DFT results

Calculations on Ba2UNpS6 in P21/c with r²SCAN+rVV10 yield an electron effective mass along b of 0.70 mₑ, an effective mass mn* for electrons 9° away from the a axis of 1.1 mₑ and an electron m* at 9° relative to the a–b plane normal of 1.9 mₑ.
With r²SCAN shifted to the HSE06 gap, we obtain for La2O2(CO3) in C2/c a n∞ of 1.86, a high-frequency dielectric constant of 3.47, a refractive index n (λ = 589 nm) of 1.89, a Δn(λ → ∞) of 0.038, a 589 nm birefringence of 0.038 and a constringence of 46.
With r²SCAN+rVV10, we obtain for K3Ca2UTe6 in C2/m an electron effective mass along the a axis of 1.9 mₑ, an electron effective mass along b of 7.1 mₑ and an effective electron mass along c* of 29 mₑ.
With r²SCAN, we obtain for NH4Ho(SO4)2·H2O in P2_1/c an electron effective mass along b of 0.55 mₑ, an electron effective mass along the a axis of 0.55 mₑ and an effective electron mass along c* of 0.56 mₑ.
Calculations on Ta3 W4 in I4/mmm with r²SCAN yield a real dielectric function ε1(633 nm) of -1.1 and a dielectric loss factor ε″ at 633 nm wavelength of 22.
Calculations on As2 Ba5 O1 P1 in Cmc2_1 with r²SCAN+rVV10 yield a mean atomic volume of 31.3 Å³/atom.
With r²SCAN, we obtain for Co1 Cu1 Ti4 in P4/mmm a site-resolved magnetic moment (Co) of 1.19 Bohr magnetons.
Calculations on Al1 Gd3 Ni1 S7 in P6_3 with HSE06 yield a calculated bandgap energy of 2.90 eV.
Calculations on Fe2 O7 V2 in C2/m with r²SCAN+U shifted to the HSE06 gap yield a refractive index at 589 nm for light polarized at 35° to a of 2.32, a b-axis refractive index at 589 nm of 2.47 and a 589 nm refractive index for polarization 23° off the c-axis of 2.53.
With r²SCAN+rVV10, we obtain for NaCmI4 in P-1 an energy above the ground-state hull of 37 meV/atom, a cohesion energy of 3.32 eV atom⁻¹, a density of 5.73 g/cm^3, a net magnetisation of 0.00 μB per formula unit and a spin-orbit-corrected formation energy per atom of -1.447 eV atom⁻¹.
Calculations on Al6 Co1 Ge2 in P-62m with r²SCAN yield a bulk modulus of 95 GPa.
Calculations on Ca3 Ga3 Ir2 in Pnma with r²SCAN yield a mean atomic volume of 21.7 Å³/atom.